r²SCAN on r²SCAN+rVV10 geometries gives a surface Zr atom (bonded to 7 O, and to F of the adsorbate; 1.7 Å below the adsorbate-free surface's top heavy atom) beside intact adsorbed BF3 on hydroxylated monoclinic ZrO2(-111) surface (4.5 bridging OH/nm²) (coverage 0.75 × 10¹⁴ cm⁻²) (remark: a bond of the surface opens) a Bader charge of Zr (ground state) of 2.67 e and a Bader charge of Zr (with the core hole, counting its charge) of 2.72 e.